First-principles data

When the Si-O bond-breaking step in wet etching of Al silicate by aqueous HF (cluster model Si(OH)3-OAl(OH)2(H2O)) (extra explicit waters: 3, etchant: 1 M, mechanism: associative) is calculated with ωB97M-V/SMD//B3LYP-D4 (remark: this method missed its lab check; includes the metal's uptake of water; the metal may hold too few waters; forms with a further bridge, which can be much lower, were left out), the Gibbs energy of the fourth transition state relative to the separated reactants (2 H transfers, 25 °C) is 23.4 kJ/mol, the Gibbs energy of the fourth intermediate relative to the separated reactants (adduct, 25 °C) is 5.7 kJ/mol, the Gibbs energy of the fifth transition state relative to the separated reactants (Si-O breaks, 25 °C) is 12.8 kJ/mol and the Gibbs energy of the product complex relative to the separated reactants (25 °C) is -6.6 kJ/mol.

We ran PBE0-D3(BJ)/SMD//B3LYP-D4 on the aqueous cleavage of the Hf-O bond of Hf(OH)3-OZr(OH)3 (a cluster model of doped or mixed HfO2) by H3PO4 (3 added explicit waters, c(etchant) = 1 mol/L, via initial addition of the new group to the metal) (remark: this method missed its lab check; in ωB97M-V/SMD it lies below a neighboring minimum, so is no barrier from that side; includes the metal's uptake of water; the metal may hold too few waters; forms with a further bridge, which can be much lower, were left out) and found that its Gibbs energy of the fourth transition state relative to the separated reactants (2 H transfers, 25 °C) is -85.0 kJ/mol and its Gibbs energy of the fifth transition state relative to the separated reactants (Hf-O breaks, 25 °C) is -69.9 kJ/mol.

When the aqueous cleavage of the Si-N bond of Si(NH2)3-NHSiH3 (a cluster model of silicon nitride) by acetic acid (3 further explicit waters, etchant at 1 mol/L, associative path) is calculated with PBE0-D3(BJ)/SMD//B3LYP-D4 (remark: this method missed its lab check; in ωB97M-V/SMD it lies below a neighboring minimum, so is no barrier from that side), the Gibbs energy of the fourth transition state relative to the separated reactants (H transfer, 25 °C) is 19.0 kJ/mol and the Gibbs energy of the fifth transition state relative to the separated reactants (H transfer, 25 °C) is 23.1 kJ/mol.

We ran LC-ωPBE-D3(BJ)/SMD//B3LYP-D4 on the aqueous cleavage of the Si-N bond of Si(NH2)F2-NHSiH3 (a cluster model of silicon nitride) by water (helped by H3PO4) (3 further explicit waters, etchant at 1 mol/L, associative path) (remark: this method missed its lab check; in ωB97M-V/SMD it lies below a neighboring minimum, so is no barrier from that side) and found that its Gibbs energy of the fourth transition state relative to the separated reactants (H transfer, 25 °C) is -67.0 kJ/mol and its Gibbs energy of the seventh transition state relative to the separated reactants (H transfer, 25 °C) is -63.6 kJ/mol.

When the aqueous cleavage of the Si-Si bond of SiH2(OH)-Si(OH)3 (a cluster model of silicon) by HF2⁻ (3 further explicit waters, etchant at 1 mol/L, associative path) is calculated with ωB97M-V/SMD//B3LYP-D4 (remark: this method missed its lab check; in ωB97M-V/SMD it lies below a neighboring minimum, so is no barrier from that side), the Gibbs energy of the fourth transition state relative to the separated reactants (H transfer, 25 °C) is 49.3 kJ/mol.

We ran ωB97M-V/C-PCM//B3LYP-D4 on the aqueous cleavage of the Si-O bond of Si(OSiH3)F2-OSiH3 (a cluster model of SiO2) by water (helped by ethylenediamine) (3 further explicit waters, etchant at 1 mol/L, associative path) (remark: this method missed its lab check) and found that its Gibbs energy of the fourth transition state relative to the separated reactants (Si-O breaks, 25 °C) is 25.5 kJ/mol and its Gibbs energy of the product complex relative to the separated reactants (25 °C) is 0.4 kJ/mol.

When the aqueous cleavage of the Si-Si bond of SiH3-SiH3 (a cluster model of silicon) by water (helped by ethylenediamine) (extra explicit waters: 3, etchant: 1 M, mechanism: associative) is calculated with PBE0-D3(BJ)/SMD//B3LYP-D4 (remark: this method missed its lab check), the Gibbs energy of the fourth transition state relative to the separated reactants (2 H transfers, 25 °C) is 62.4 kJ/mol and the Gibbs energy of the product complex relative to the separated reactants (25 °C) is -43.6 kJ/mol.

We ran PBE0-D3(BJ)/SMD//B3LYP-D4 on attack by HF(aq) on the SiON model cluster Si(OSiH3)2(NH2)-OSiH3 with rupture of the Si–O bond (extra explicit waters: 3, etchant: 1 M, mechanism: associative) (remark: this method missed its lab check; the vibrations don't confirm a saddle) and found that its Gibbs energy of the fourth transition state relative to the separated reactants (Si-O breaks, 25 °C) is 16.6 kJ/mol.

We ran ωB97M-V/SMD//B3LYP-D4 on neutral Si–O bond hydrolysis in Si(OH)2F–OSiH3 (SiO2 cluster model) in water (associative route in pure H₂O, 3 explicit waters in addition to the reactants) (remark: this method missed its lab check) and found that its Gibbs energy of the fourth transition state relative to the separated reactants (Si-O breaks, 25 °C) is 51.7 kJ/mol and its Gibbs energy of the product complex relative to the separated reactants (25 °C) is 21.7 kJ/mol.

When the aqueous Zr(OH)2F-OZr(OH)3 + HF + H3O⁺ reaction (Zr–O cleavage, ZrO2 cluster model) (explicit solvation by 3 extra waters, 1 molar etchant in preassociated form, bond from metal to entering group formed first) is calculated with LC-ωPBE-D3(BJ)/SMD//B3LYP-D4 (remark: this method missed its lab check; includes the metal's uptake of water; the metal may hold too few waters; forms with a further bridge, which can be much lower, were left out), the Gibbs energy of the fourth transition state relative to the separated reactants (Zr-O breaks, 25 °C) is -118.5 kJ/mol and the Gibbs energy of the product complex relative to the separated reactants (25 °C) is -138.3 kJ/mol.

When the aqueous reaction Si(NH2)2F-NHSiH3 + H3PO4 + H3O⁺ (Si–N cleavage, silicon nitride cluster model) (associative reaction path, 1 M etchant as a preformed complex, 3 added explicit waters) is calculated with PBE0-D3(BJ)/SMD//B3LYP-D4 (remark: this method missed its lab check), the Gibbs energy of the fourth transition state relative to the separated reactants (H transfer, 25 °C) is -85.9 kJ/mol, the Gibbs energy of the fourth intermediate relative to the separated reactants (adduct, 25 °C) is -117.4 kJ/mol, the Gibbs energy of the fifth intermediate relative to the separated reactants (adduct, 25 °C) is -132.1 kJ/mol, the Gibbs energy of the sixth transition state relative to the separated reactants (Si-N breaks, 25 °C) is -86.7 kJ/mol and the Gibbs energy of the product complex relative to the separated reactants (25 °C) is -131.3 kJ/mol.

We ran LC-ωPBE-D3(BJ)/SMD//B3LYP-D4 on the aqueous cleavage of the Si-C bond of Si(OH)3-CH2SiH3 (a cluster model of SiC or SiCO) by acid hydrolysis with H3O⁺ (3 further explicit waters, etchant at 1 mol/L, dissociative path) (remark: this method missed its lab check; no saddle was found, so a constrained structure stands in for it; probably too high, as the hydronium must stay beside the bond) and found that its Gibbs energy of the fourth transition state relative to the separated reactants (Si-O forms, 25 °C) is 137.1 kJ/mol.

We ran LC-ωPBE-D3(BJ)/SMD//B3LYP-D4 on neutral Si–O bond hydrolysis in Si(OSiH3)2Cl–OSiH3 (SiO2 cluster model) in water (associative route in pure H₂O, 3 explicit waters in addition to the reactants) (remark: this method missed its lab check) and found that its Gibbs energy of the fourth transition state relative to the separated reactants (Si-O breaks, 25 °C) is 59.6 kJ/mol and its Gibbs energy of the product complex relative to the separated reactants (25 °C) is 27.5 kJ/mol.

We ran DLPNO-CCSD(T)/CBS//B3LYP-D4 plus ωB97M-V/SMD solvation on the aqueous cleavage of the Si-F bond of SiF3-F by HO2⁻ (keeping its O-O bond) (3 further explicit waters, etchant at 1 mol/L, associative path) (remark: this method missed its lab check) and found that its Gibbs energy of the fourth transition state relative to the separated reactants (Si-F breaks and 3 H transfers, 25 °C) is -16.0 kJ/mol and its Gibbs energy of the product complex relative to the separated reactants (25 °C) is -49.6 kJ/mol.

We ran r2SCAN-D4/SMD//B3LYP-D4 on aqueous-phase scission of the silicon–oxygen bond in SiF3-OSi(OH)F2 (a molecular model for SiO2) by the F⁻ ion (extra explicit waters: 3, etchant: 1 M, mechanism: associative) (remark: this method missed its lab check; the vibrations don't confirm a saddle) and found that its Gibbs energy of the fourth transition state relative to the separated reactants (Si-O breaks, 25 °C) is -23.7 kJ/mol.

When acidic Si–O hydrolysis (cluster: SiF3-OSi(OSiH3)3, model for: SiO2, etchant: aq. H3O⁺) (extra explicit waters: 3, etchant: 1 M, mechanism: associative) is calculated with ωB97M-V/C-PCM//B3LYP-D4 (remark: this method missed its lab check; probably too high, as the hydronium must stay beside the bond), the Gibbs energy of the fourth transition state relative to the separated reactants (Si-O breaks, 25 °C) is 83.6 kJ/mol and the Gibbs energy of the product complex relative to the separated reactants (25 °C) is 67.7 kJ/mol.